## Pnma SrCaGe(001) on P41212 SiO2(101)
r2SCAN+rVV10 results
shortest interatomic distance across the interface: 2.27 Å
interface dipole: -3.37 eV

## La–In2AsP(001) interface
DFT (r2SCAN) results
interfacial energy: -3.74 J/m²

## tetragonal ZnSnAs2(110)/cubic Ge(110) heterointerface
r2SCAN+rVV10 results
remark: not checked against measurements
hole barrier from the film into the substrate: -0.43 eV
electron barrier from the substrate into the film: -0.52 eV

## Pt2Si–Si(110) interface, with interfacial Te
r2SCAN with HSE06 band edges results
remark: this method failed its lab check
n-type Schottky barrier height: 0.38 eV
p-type Schottky barrier height: 0.74 eV

## AuIn2–GaN(000-1) interface
r2SCAN with HSE06 band edges results
remark: this method failed its lab check
n-type Schottky barrier height: 1.72 eV
p-type Schottky barrier height: 1.43 eV

## α-NdB3O6(10-1)/orthorhombic InGaN2(100) [wurtzite (11-20)] heterointerface
r2SCAN+rVV10 with HSE06 band edges results
remark: 4f levels left out
hole barrier from the film into the substrate: -1.75 eV
electron barrier from the substrate into the film: 4.11 eV

## Fm-3m VH2(110) on Fdd2 Ag2O3(010)
r2SCAN+rVV10 results
remark: this method failed a lab check: work of separation
W_sep: 6.83 J/m²

## Pt3Te4–6H-SiC(0001) interface
DFT (r2SCAN) results
interfacial energy: 0.78 J/m²

## cubic YH2(111) contact to orthorhombic BaPdS2(110)
r2SCAN+rVV10 with HSE06 band edges results
remark: this method failed a lab check: a barrier's change between two metals on one substrate
n-type Schottky barrier height: -0.03 eV
p-type Schottky barrier height: 1.24 eV

## Y3Au2–Si(110) interface
DFT (r2SCAN) results
interfacial energy: -0.47 J/m²

## C49 ZrSi2(010) with a body-centered cubic Ta(100) overlayer
r2SCAN+rVV10 results
W_sep: 4.56 J/m²
shortest interatomic distance across the interface: 2.47 Å
contact potential difference Φ(film) − Φ(substrate): -1.49 eV

## β-silicon nitride-type Si3N4(0001)–Mo(110) interface
r2SCAN+rVV10 results
equilibrium interfacial distance d_0: 1.80 Å

## 1L-WSe2 with an orthorhombic LaLuO3(100) overlayer
r2SCAN+rVV10 results
remark: this method missed its lab check
out-of-plane electronic dielectric constant of the film: 4.44

## tetragonal TeO2(100) with an orthorhombic MgSiN2(010) overlayer
r2SCAN+rVV10 results
W_sep: 1.53 J/m²
shortest interatomic distance across the interface: 1.69 Å
interface dipole: 0.51 eV

## Al3Sc(111) on Mg-ended KMgF3(001) (cubic perovskite structure)
r2SCAN+rVV10 results
remark: this method failed a lab check: a work of adhesion's change between two substrates
W_sep: 0.54 J/m²
work of adhesion (limited to the metal's work of cohesion): 0.54 J/m²
wetting angle θ: 130 degrees

## F-43m TbNiSb(110) on F-43m GaSb(110)
r2SCAN+rVV10 results
W_sep: 1.91 J/m²
shortest interatomic distance across the interface: 2.63 Å
interface dipole: -0.48 eV